Calculated properties

Calculations on Pd2Si [P63/mmc] with DFT (r2SCAN) yield an a of 4.164 Å, a lattice constant c of 5.654 Å, a calculated density of 9.423 g/cm^3, an average nearest-neighbor distance ⟨d$_{NN}$⟩ of 2.532 Å, a minimum first-shell distance around Pd of 2.404 Å and a longest Pd bond length in the first coordination shell of 2.827 Å. When Pd2Si (hexagonal, large cell, P-62m) is measured, the density is 9.46 g/cm³.